First-principles data

BeZn3S3Se [#156] was studied in HSE03, where its computed lowest direct bandgap equals 2.976 eV.
The (100) face of β-NaFeO2-type zinc germanium nitride (5.5 Å thick film) was studied in PBE, where its computed lowest direct bandgap equals 1.528 eV. When bulk ZnGeN2 (orthorhombic, Pna21) is measured, the band gap is 3.3 eV (direct).
W substituting for Hf in HfTiN2 [C2/m] (12.5% W) was studied in PBE, where its DOS within ~0.4 eV of E_F equals 0.384 states/eV per atom.
TiSnS2Se2 [#6] was studied in r2SCAN+D3(BJ)-ATM, where its mean atomic volume equals 23.2 Å^3/atom.